Simulation summary

Calculations on Si diffusion along the Σ13 (31-40)[0001] symmetric tilt grain boundary in hcp Ru with DFT (PBEsol) (remark: the same calculation in r2SCAN missed its lab check) yield a migration energy of the Si–vacancy pair on Ru sites along [0001] of 1.63 eV, a migration energy of the Si–vacancy pair on Ru sites along [5-720] of 2.58 eV, a migration energy of the Si interstitial or interstitialcy along [0001] of 1.74 eV and a migration energy of the Si interstitial or interstitialcy along [5-720] of 2.25 eV.